Computed values

With LDA, we obtain for tantalum phosphide (TaP) (P-6m2, no. 187) (remark: doubtful: it includes the strain energy of another functional's geometry) a heat of formation of -1.02 eV/atom.

With PBEsol, we obtain for PtPdNi2Ge4 (Pm, no. 6) a lattice parameter a of 5.541 angstrom, a cell parameter along the b axis of 3.523 angstrom, a lattice parameter c of 5.964 angstrom, a ρ_calc of 10.12 g/cm³, a mean NN distance of 2.394 angstrom and a lattice angle β of the conventional cell of 90.06 °.